a-InGaZnO4 at a low density of 4.75 g/cm³, metal with a share of the trapped electrons at an O vacancy holding one H (charge -1; with two electrons trapped on metals); LAK ΔSCF on r2SCAN geometries (remark: not checked against measurements; a learned potential made the glass; without the cell's charged background, about 0.2 eV higher per unit of positive charge; most sites may ionize in a larger cell; some sites aren't minima in HSE06; some sites include a lasting rearrangement of the glass; most sites are probably less stable than at charge +1); core-level In 3d binding-energy shift (relative to its element's mean in the defect-free film, mean over the 3 sites where it's bonded to 5 O): -0.42 eV